When Ga3B2As4Sb (Cm) is calculated with hybrid DFT (HSE06), the E_form is -0.1 eV/atom.

We ran PET-OMat-S (machine-learned potential) on Pd2AgGa (I4/mmm) and found that its E_form is -0.4 eV/atom.

When Hf5Ta (P-62m) is calculated with OFR2, the E_form is 0.1 eV/atom.

When ordered SnSe0.5S0.25Te0.25 (Cmmm) is calculated with rSCAN (remark: doubtful: it includes the strain energy of another functional's geometry), the E_form is -0.4 eV/atom.

Experimentally, Be2Nb (Fd-3m) has a formation enthalpy of -61.09 kJ/mol (298.15 K). When Be2Nb (P6/mmm) is calculated with LAK, the E_form is -0.2 eV/atom.

When Li2SrSnTeSe3 (Cm) is calculated with DFT (r2SCAN), the E_form is -1.2 eV/atom.

We ran PBEsol+D3 on Sr2ZnAsBi (Cmc21) (remark: doubtful: it includes the strain energy of another functional's geometry) and found that its E_form is -0.8 eV/atom.

When Li2MgCdBiSb (Pmm2) is calculated with DFT (r2SCAN), the E_form is -0.5 eV/atom.